Formula; Space group; Functional; Result; experiment
titanium iridium sulfide (Ti4IrS8); C2/m; r²SCAN; "orbital-resolved DOS at E_F for Ti 3d (eV⁻¹ per Ti atom) 1.00; orbital-resolved DOS at E_F for Ir 5d (eV⁻¹ per Ir atom) 0.83; orbital-resolved DOS at E_F for S 3p (eV⁻¹ per S atom) 0.12"; -
BaNdGaO4; P212121; r²SCAN; electron effective mass 0.92 m_e; -
HfZrMoPd; P4mm; r²SCAN; "number of electrons in occupied 4d states per Pd atom 9.2; occupied Pd 4d band center relative to the Fermi level -3.83 eV"; -
niobium rhodium sulfide (Nb2RhS6); C2/m; r2SCAN+rVV10; "⟨q_Bader⟩(Rh) 0.32 e; ⟨q_Bader⟩(Nb) 1.90 e; ⟨q_Bader⟩(S) -0.69 e"; -
magnesium monosulfide; P42/mnm; r²SCAN; formation energy -1.63 eV per atom; MgS (Fm-3m): formation enthalpy = -84.39 kcal/mol (298 K)
Ta-Cu-Au compound TaCuAu2; P4mm; r²SCAN; total DOS at the Fermi energy calculated with SOC 0.60 per eV per atom; -
MoGdO4F; P21/c; r²SCAN; "elastic constant C11 134 GPa; elastic constant C12 65.4 GPa; elastic constant C13 60.4 GPa; elastic constant C22 135 GPa; elastic constant C23 54.4 GPa; elastic constant C33 147 GPa"; -
C14H15BrN2O2; C2; r2SCAN+rVV10; "density of states effective mass for electrons 13 m_e; effective density of states at the conduction band edge at room temperature 1.2e+21 cm^-3; ΔE to next CB 0.01 eV; hole effective mass m_p* 8.4 m_e; hole DOS mass m_dh 5.5 m_e; N_V (300 K) 3.2e+20 cm^-3"; -
Ba-Sc-Pt-Ga compound Ba2ScPt4Ga3; P-4m2; r²SCAN; "elastic constant C11 117 GPa; elastic constant C12 56.1 GPa; elastic constant C13 74.3 GPa; elastic constant C33 107 GPa; elastic constant C44 32.2 GPa; elastic constant C66 5.7 GPa"; -
potassium neptunium zirconium sulfide (K3NpZr2S6); C2/m; r²SCAN; formation energy -1.81 eV per atom; -
Hf-Co-In compound HfCoIn; Cmcm; r²SCAN; "logarithmic derivative of the magnetic moment with respect to volume 2.01; bulk modulus 99.2 GPa"; -
Li2MnVP2O8F2; P-1; r2SCAN+U; "density of states effective mass for electrons 20 m_e; effective density of states at the conduction band edge at room temperature 2.3e+21 cm^-3; splitting between the lowest CB and the next like-spin CB 0.65 eV; hole effective mass m_p* 5.0 m_e; hole DOS mass m_dh 6.1 m_e; N_V (300 K) 3.8e+20 cm^-3"; -
Sc4AsS4; I4/m; r²SCAN; "shear modulus 53.3 GPa; Young's modulus (Y) 131 GPa; Poisson's ratio σ 0.23; ρ 3.49 g/cm³; bulk modulus 78.7 GPa; universal anisotropy factor A_U 0.44"; -
potassium thallium yttrium fluoride (K2TlYF6); R3; r²SCAN; "energy above the convex hull 62 meV per atom; cohesive energy E_c 4.65 eV per atom; ρ 4.00 g/cm³; SOC-corrected formation energy -3.310 eV per atom"; -
cesium sodium lead chloride (CsNaPbCl6); P312; r2SCAN+rVV10; "density of states effective mass for electrons 2.0 m_e; effective density of states at the conduction band edge at room temperature 7.3e+19 cm^-3; ΔE to next CB 4.60 eV; hole effective mass m_p* 29 m_e; hole DOS mass m_dh 29 m_e; N_V (300 K) 3.9e+21 cm^-3"; -
strontium rhodium arsenide (Sr2RhAs); Amm2; r2SCAN+rVV10; volume per atom 26.9 A^3/atom; -